Simulation summary

| compound | system | functional | remark | result |
|---|---|---|---|---|
| PrOBr(001)/BaZnO2(01-12) interface | - | r²SCAN+rVV10 with HSE06 band edges | 4f levels left out | valence offset (film less substrate) -0.33 eV; conduction offset (film less substrate) 1.07 eV |
| Mg on CdS(10-10) | - | r²SCAN with HSE06 band edges | this method failed a lab check: a barrier's change between two contacts on one III–V crystal; this method failed a lab check: a barrier's change between two nitrides or other such compounds on Si or Ge | electron barrier -0.18 eV; hole barrier 2.34 eV |
| amorphous Al0.7Ta0.3O1.8 on GaN | - | dielectric-dependent PBE0 | a learned potential made the glass | calculated insulator gap 6.643 eV |
| P4/nmm LaOF(100) on Im-3m Nb(110) | - | r²SCAN+rVV10 | an idealized interface; this method failed its lab check | inverse interface capacitance with relaxed ions -0.7 m²/F; added equivalent oxide thickness with relaxed ions -0.2 Å |
| I4/mcm CuAl2(110) on C2/m As2Te3(100) | - | r²SCAN+rVV10 with HSE06 band edges | this method failed a lab check: a barrier's change between two metals on one substrate | electron barrier 0.21 eV; hole barrier 0.46 eV |
| MoSe2(0001) on top of Si(111) | - | r²SCAN+rVV10 | - | shortest distance across 2.59 Å |
| Al0.625Ga0.375Sb/In0.25Al0.75As0.375Sb0.625 on GaSb(001) | - | HSE06 + SOC | - | electron barrier from the first layer into the second -0.144 eV; hole barrier from the first layer into the second 0.241 eV; calculated first layer's gap 1.302 eV; calculated second layer's gap 1.398 eV |
| GaAs/In0.4375Al0.3125Ga0.25As heterostructure (substrate: GaAs(001)) | - | HSE06 + SOC | - | electron barrier from the first layer into the second -0.078 eV; hole barrier from the first layer into the second 0.021 eV; calculated first layer's gap 1.304 eV; calculated second layer's gap 1.247 eV |
| Ca4Bi2O(001)/monoclinic HfO2(11-1) interface | - | r²SCAN+rVV10 with HSE06 band edges | - | valence offset (film less substrate) 4.77 eV; conduction offset (film less substrate) 0.03 eV |
| AuZn(110) on top of AlInP2(112) [zincblende (110)] | - | r²SCAN+rVV10 | this method failed a lab check: work of separation | work of separation 1.52 J/m² |
| S_Si at the SiO2/Si(001) interface, interface model with a dimer | 0.84×10¹⁴ cm⁻² | r²SCAN | another sort of site lies lower; an idealized interface; this method failed its lab check | segregation energy (from the interior of Si) -0.40 eV; potential step from the dopant (rise of SiO2's bands against Si's) -0.27 eV |
| Pm-3m TiIr3(100) on I4/mmm In(110) | - | r²SCAN+rVV10 | - | work of separation 3.15 J/m²; shortest distance across 2.73 Å; contact potential 1.20 eV |